Computed values

diffusion of the Si vacancy along the (103)[010] symmetric tilt grain boundary in C11b WSi2 was studied in DFT (r2SCAN) (remark: not checked against measurements), where its defect segregation energy with respect to bulk WSi<sub>2</sub> (negative = bound) equals -1.71 eV.
diffusion of the Si self-interstitial along the coincidence interface of tetragonal WSi2(110) with Ti-terminated TiN(111) (4:9 coincidence cell, rotation angle 0.2°, TiN strained by 1.2% and 0.4%) was studied in RPBE (remark: the same calculation in r2SCAN missed its lab check; an idealized interface), where its defect segregation energy with respect to bulk WSi<sub>2</sub> (negative = bound) equals -2.89 eV.